Simulation summary

WTi2VC4 [#166]; HSE06; near-Fermi-level density of states (DOS, window half-width ≈ 0.4 eV) 0.286 states/eV per atom
Ti5GaSi2 [#140], neutral vacant Ti site (14-fold site), calculated in a cell of 32 atoms; r2SCAN; near-Fermi-level density of states (DOS, window half-width ≈ 0.4 eV) 0.971 states/eV per atom
NiCu2Al2 [Cm], (010) surface, 7.1 Å film; WC; workfunction 4.3 eV
Sr2Pt4Zn3Al [#115], Cu on the Pt site (site 2 of 3), x_Cu = 25%; r2SCAN; length of lattice vector a 4.303 Å; c-axis length 10.45 Å; ⟨d⟩ from the doped site to its 4 NNs 2.512 Å; change in cell volume per atom -0.173 %
ordered Rb0.5K1.5AuSb [#6], neutral vacant Sb site (10-fold site), calculated in a cell of 32 atoms; RS-DDH; calculated widest band gap in the vicinity of the Fermi level 0.950 eV; total magnetization of the cell 1 μ_B; maximum site-projected spin moment 0.025 μ_B
beta-MoB2; r²SCAN-L; near-Fermi-level density of states (DOS, window half-width ≈ 0.4 eV) 0.302 states/eV per atom
Pb2CdO2BrCl [P-1]; r²SCAN+rVV10; enthalpy of formation -1.4 eV atom⁻¹
CoPdNi4 [#156]; HSEsol; calculated band gap 0.0 eV